Simulation summary

With DFT (r2SCAN), we obtain for interstitial H near the interface of SiO2 on the polar faces of 4H-SiC (model 3) (5.0 Å into the 4H-SiC from interface 1, the Si face, (0001), of 4H-SiC against SiO2, bonded to 1 C + 1 Si at charge +1, bonded to 4 Si at charge -1) (remark: one site in one model; its depth differs with its charge; the same calculation in HSE06 missed its lab check) a +1/-1 trap level above the valence band edge of 4H-SiC of 1.45 eV.